Computed values

HfZrO4 (Pc), Al on Zr's site next to interstitial H, polar orthorhombic phase, Hf and Zr in alternate (001) planes, charge 0, C1 symmetry by HSE06 at r²SCAN's lattice (remark: further local modes may be missing) -> length of the defect's H-O bond 0.973 Å, H···O distance from the defect H atom to the nearest acceptor it points toward 1.857 Å